vacancy-ordered double perovskite cesium hexachlorostannate [#225] | DFT-PBEsol | theoretical direct band gap: 2.645 eV [observed: band gap 3.9 eV (vacancy-ordered double perovskite)]
orthorhombic HfO$_{12}$Pb$_4$Sn$_2$Zr [#38], -1% (100) biaxial strain | PET-OMAD-S (machine-learned potential) | total energy per atom referenced to zero strain: 2.451 meV/atom | average in-plane normal stress (+ tensile, − compressive): -2.885 GPa
Ta4WN5 [P-6m2], -2% uniaxial strain along [0001] | DFT (r2SCAN) | average volume per atom: 10.6 Å3/atom
trigonal PbS$_2$Zn [#156] | DFT-PBEsol | orientationally averaged effective hole mass (harmonic average): 0.556 m₀
trigonal S$_3$SeTe$_2$Zn$_6$ [#156] | PET-OMat-S (machine-learned potential) | enthalpy of formation: -0.63 eV/atom
CaCoSi2O6 [C2/c] | PBEsol+U | net spin moment: 0.30 μB per atom
rocksalt boron arsenide | GFN1-xTB (tight binding) | average DOS within approximately ±0.2 eV of the Fermi level: 0.363 states/eV per atom | Fermi velocity averaged over the Fermi surface: 11.32 10⁵ m/s | energy difference ΔE with respect to the zincblende phase: 902.2 meV/atom
cubic InO$_3$Sc [#221] | DFT-PBE | lowest ω$_{opt}$(Γ) (< 0 if imaginary): -298.5 cm^-1